Computed values

Q: What does DFT (LDA) give for a (100)-oriented surface of In2Sc3YN6 [C2/m, no. 12] (4.9-Å-thick slab)?
A: The work function φ is 4.25 eV.

Q: What does GLLB-SC give for the (11-20) surface of Al2PSb [R3m] (4.1 Å film)?
A: The calculated energy gap is 3.42 eV.

Task: estimate the DFT-r2SCAN result for a F substitutional on O (F_{O}) in AuCsO [I4/mmm, no. 139] (25% F doping).
Answer: lattice parameter c 6.139 angstrom, average of the 2 shortest interatomic distances from the doping site 2.755 angstrom and volume change per atom 3.520 %

Task: estimate the DFT-r2SCAN result for a sheet of WMoO6 [Pm] (2 layers) (remark: doubtful).
Answer: electron affinity χ 7.09 eV